Calculated properties

MACE-MPA-0 (machine-learned potential) predicts that AlSb [F-43m] has a bulk modulus of 54 GPa. When it is measured, the bulk modulus is 58.17 GPa.
PBEsol predicts that hexagonal InAlS3 [P63/mmc] (+1% uniaxial strain along [11-20]) has an energy relative to the unstrained cell of 0.367 meV/atom and a uniaxial stress, positive in tension of 0.586 GPa.
LAK predicts that trigonal CuAlTe2 (copper aluminum ditelluride) [P3m1] has a volume of 29.1 Å³ per atom.
PBEsol predicts that rhombohedral ordered Ge0.3Si0.7 [R3m] (+0.8% biaxial strain in the (010) plane) (remark: doubtful: the gap is so narrow that the bands may be inverted) has a mean electron mass of 0.27 electron masses.
HSE06 predicts that orthorhombic ordered Hf0.25Ti0.75O2 [Cmmm] (-0.5% biaxial strain in the (001) plane) has a computed band gap of 3.52 eV.
MACE-MPA-0 (machine-learned potential) predicts that rhombohedral RuIr3O8 [R-3] (remark: without LO-TO splitting) has a top optical phonon of 558 cm⁻¹.
PBE+U predicts that Sr3NdV2O9 [P63/mmc] (remark: 4f levels left out) has a computed gap between filled and empty bands at the mesh's k-points, which can be wider than the band gap (0 if under 0.1 eV) of 0.16 eV.
PBE+D3(BJ) gives trigonal ordered PtS0.5Se1.5 [P3m1] (+1.2% uniaxial strain along [11-20]) an energy relative to the unstrained cell of 1.202 meV/atom and a uniaxial stress, positive in tension of 1.686 GPa.
PET-OMAD-S (machine-learned potential) predicts that orthorhombic ordered PtGe0.5Si0.5 [Pmma] (-2% biaxial strain in the (001) plane) has a volume of 14.7 Å³ per atom.
PBE gives rhombohedral PbSnSe2 [R-3m] a bulk modulus of 47 GPa.
PBE gives orthorhombic RuCoPtSi6 [Imm2] (remark: doubtful) a mean distance to the nearest neighbour of 2.360 Å, a lattice constant b of 5.926 Å, a lattice constant c of 11.52 Å and a mean distance from the Pt site to its 8 nearest neighbours of 2.527 Å.
PBEsol gives GeSnSi4N8 [P1] (remark: doubtful) a hole mass (harmonic mean over directions) of 1.287 m_e.